NaMnCl3 (R-3), neutral Na vacancy, 30-atom cell / PBEsol / theoretical largest gap near E<sub>F</sub> 1.734 eV / theoretical energy separation between the highest filled and lowest empty states 0.000 eV
Mg<sub>2</sub>Sn<sub>3</sub>Se<sub>2</sub>Te<sub>3</sub> (Immm, No. 71) / HSE06 / volume per atom 28 Å^3/atom
cobalt titanium sulfide CoTi<sub>2</sub>S<sub>4</sub> (C2/m, No. 12) / vdW-DF / density of electronic states g(E) within roughly 0.2 eV on either side of the Fermi level 0.582 states/eV per atom
MoAl5 (R-3c), Cu substituting for Mo, 1 in 8 / optB88-vdW (remark: doubtful: it includes the strain energy of another functional's geometry) / substitution energy 2.3 eV